Ru(chd)(CO)3 adsorbed on Ru(10-15) precovered with 11.8 H per nm², 1.69 nm² cell, chd: 1,3-cyclohexadiene by rev-vdW-DF2 (remark: an adsorbed state may be short-lived) → net charge of the adsorbed species by Bader analysis -1.12 e, change in surface work function after adsorption -0.69 eV, top harmonic vibrational frequency of the adsorbed species 3089 cm⁻¹
β-Si3N4(10-10) with 4.5 NH2 and 4.5 NH per nm², after adsorbing 6.0 HCl per nm², removal of one surface atom as NH3(g), 1.32 nm² cell by HSE06//r2SCAN+rVV10 (remark: not checked against measurements; an upper bound) → energy cost of removal at the easiest site found, with any ligands abstracted from the surface 0.98 eV
alpha-Al2O3 (R-3c), N on O's site next to interstitial Cu, charge +2, spin 1, about C1 symmetry, nucleus: Cu with 5 O at 1.93 to 2.01 Å, 1 N at 1.94 Å and 2 Al at 2.26 to 2.28 Å, part of the defect and with the most spin by DD-PBE0 on HSE06 geometries → atomic spin population (Voronoi partitioning) 0.928 electrons
cubic gallium(III) arsenide, vacancy–S defect pair (V_{Ga}–S_{As}), energetically preferred configuration in each charge state by DD-r2SCAN (remark: the spin is unsure) → relaxation volume of the defect with charge 0 -14.0 Å³, slope of the defect formation energy versus biaxial strain in the (001) plane (tensile positive) for charge state 0 75 meV/%, lowest slope of formation energy vs. tensile strain among defect orientations, uniaxial stress along [110], charge 0 5 meV/%, strain sensitivity of the defect formation energy under [110] uniaxial tensile stress, signed maximum over orientations (q = 0) 69 meV/%